First-principles data

- amorphous InGaZnO4, In atom (bonded to 4 O; to 5 O without the defect; 2.59 Å from the defect) at an O vacancy (charge 0; the missing O was bonded to 2 In and 2 Ga; nearest metals In at 1.6 Å, Ga at 2.0 Å, Ga at 2.4 Å, In at 2.6 Å and Zn at 2.9 Å): r²SCAN (remark: such values missed their lab check, which had only other elements; a learned potential made the glass) indium-115 quadrupolar coupling C_Q 134 MHz, asymmetry parameter of the nuclear quadrupole interaction 0.84